Calculated properties

* Sr5Ag2O8 (space group I4/mmm): DFT-r2SCAN n(Ag 4d) per atom summed over filled states 9.1, occupied Ag 4d band centre relative to the VBM -4.38 eV, n(O 2p) per atom summed over filled states 5.2, occupied O 2p band centre relative to the VBM -1.43 eV
* nickel niobate (NiNb2O6) (space group C2/m): r²SCAN+U principal EFG component Vzz at the Ni site 1.58 ×10²¹ V/m², ηQ(Ni) 0.20, magnitude of the Ni quadrupole coupling constant 6.20 MHz, highest NQR transition frequency for Ni 3.12 MHz
* YPt5Si (space group P4/mmm): DFT-r2SCAN ε2^inter(3 eV) 19, ε2^inter(5 eV) 9.9
* Sr2MgAg3In4 (space group P-4m2): DFT-r2SCAN L* 85, CIE a* 5, b* (CIELAB color) 19, C* 20
* SrCa2Pd7B2 (space group R-3m): DFT-r2SCAN 4d-projected local density of states at the Fermi level per eV per strontium atom 0.12, 3d-projected local density of states at the Fermi level per eV per calcium atom 0.20, 4d-projected local density of states at the Fermi level per eV per palladium atom 0.10, 2p-projected local density of states at the Fermi level per eV per boron atom 0.31
* nickel germanide (NiGe) (space group P4/nmm): DFT-r2SCAN L* 79, CIE a* 2, b* (CIELAB color) 5, C* 6
* La2GeI2 (space group P-3m1): r²SCAN+rVV10 occupied Ge 4p band centre relative to the VBM -0.52 eV, n(I 5p) per atom summed over filled states 5.3, occupied I 5p band centre relative to the VBM -3.05 eV
* Rb2EuCl4 (space group I4/mmm): r²SCAN+rVV10 E_hull 81 meV/atom, cohesion energy 3.78 eV atom⁻¹, density ρ 3.08 g/cm^3
* C3H7CdCl2NO2 (space group Pna21): r²SCAN+rVV10 E_hull 87 meV/atom, cohesion energy 4.08 eV atom⁻¹, density ρ 2.67 g/cm^3
* Ra6NpO8 (space group Fm-3m): DFT-r2SCAN cell volume per atom 24 Å³/atom
* KNp3O9 (space group Pm): DFT-HSE06 theoretical direct band gap 2.60 eV
* TiRh2Zn (space group Fm-3m): DFT-r2SCAN reflectance at 450 nm 58 %, reflectance at 550 nm 43 %, reflectance at 633 nm 50 %, reflectance at 650 nm 52 %
* AcRe2O8Br (space group C2/m): DFT-HSE06 theoretical energy gap 3.9 eV
* rock-salt TlCl (space group Fm-3m): r²SCAN+rVV10 B/G ratio 3.72, longitudinal sound velocity 2.33 km s⁻¹, speed of sound (transverse waves) 1.04 km s⁻¹, average sound velocity 1.17 km s⁻¹, Debye temperature (ΘD) 110 K, glass limit of κ_lat 0.24 W/m·K; vs experimental value: TlCl (CsCl type, Pm-3m): longitudinal speed of sound 2.271 km/s (298 K, Hill average from single-crystal constants, ultrasonic pulse), transverse speed of sound 1.159 km/s (298 K, Hill average from single-crystal constants, ultrasonic pulse); TlCl (cubic, Pm-3m): Debye temperature 126 K (single crystal)
* Ca2PI (space group R-3m): r²SCAN+rVV10 principal EFG component Vzz at the Ca site 1.72 ×10²¹ V/m², ηQ(Ca) 0.00, magnitude of the Ca quadrupole coupling constant 1.69 MHz, highest NQR transition frequency for Ca 0.363 MHz, principal EFG component Vzz at the P site 1.30 ×10²¹ V/m², ηQ(P) 0.00
* La2Ga3Ge4 (space group Cmce): DFT-r2SCAN maximum ρλ over the transport axes 140 ×10⁻¹⁶ Ω m²